Simulation summary

formula; space group; method; result
Au₆GeBi₂; P-3m1; r²SCAN; "mean Au Bader volume 20.9 Å³; mean Ge Bader volume 14.9 Å³; mean Bi Bader volume 23.2 Å³"
Sr2BiSbS5; Cmc21; r2SCAN+rVV10; "mean Sr Bader volume 19.5 Å³; mean Bi Bader volume 22.1 Å³; mean Sb Bader volume 22.5 Å³; mean S Bader volume 29.7 Å³"
C₇H₈S; P2₁/c; r2SCAN+rVV10; "mean C Bader volume 10.6 Å³; mean H Bader volume 6.2 Å³; mean S Bader volume 28.3 Å³"
niobium pentafluoride (NbF₅); Pnma; r2SCAN+rVV10; "mean Nb Bader volume 8.8 Å³; mean F Bader volume 15.2 Å³"
Sc₆Cu₅Ga; Cmmm; r²SCAN; "mean Sc Bader volume 11.7 Å³; mean Cu Bader volume 22.4 Å³; mean Ga Bader volume 25.1 Å³"
CaMgZn4; F-43m; r²SCAN; "mean Ca Bader volume 13.7 Å³; mean Mg Bader volume 7.7 Å³; mean Zn Bader volume 21.5 Å³"
Ag₄BeF₆; Cc; r²SCAN; "mean Ag Bader volume 17.8 Å³; mean Be Bader volume 1.3 Å³; mean F Bader volume 12.9 Å³"
Ba₆Sn₂NF; Fm-3m; r2SCAN+rVV10; "mean Ba Bader volume 29.8 Å³; mean Sn Bader volume 60.2 Å³; mean N Bader volume 17.8 Å³; mean F Bader volume 14.7 Å³"
VWMoCr; F-43m; r²SCAN; "mean V Bader volume 10.5 Å³; mean W Bader volume 18.0 Å³; mean Mo Bader volume 16.4 Å³; mean Cr Bader volume 12.1 Å³"
KPu2Cl6; P-31m; r2SCAN+U; "mean K Bader volume 22.8 Å³; mean Pu Bader volume 22.4 Å³; mean Cl Bader volume 37.4 Å³"
SrCa₂LaSe₄; P2/m; r2SCAN+rVV10; "mean Sr Bader volume 18.9 Å³; mean Ca Bader volume 14.0 Å³; mean La Bader volume 23.4 Å³; mean Se Bader volume 37.1 Å³"
Rh₂MoGa; P4/mmm; r²SCAN; "mean Rh Bader volume 15.8 Å³; mean Mo Bader volume 13.5 Å³; mean Ga Bader volume 10.8 Å³"
calcium ferrite (CaFe₂O₄); I4₁/amd; r2SCAN+U; "mean Ca Bader volume 13.0 Å³; mean Fe Bader volume 8.0 Å³; mean O Bader volume 14.1 Å³"
La₄Mg₃Ni; P4/mmm; r²SCAN; "mean La Bader volume 29.8 Å³; mean Mg Bader volume 28.6 Å³; mean Ni Bader volume 26.2 Å³"
Ca2IrSi2; C2/m; r²SCAN; "mean Ca Bader volume 14.0 Å³; mean Ir Bader volume 27.3 Å³; mean Si Bader volume 23.5 Å³"
Pd₂ZrAl; P4/mmm; r²SCAN; "mean Pd Bader volume 21.5 Å³; mean Zr Bader volume 15.0 Å³; mean Al Bader volume 6.4 Å³"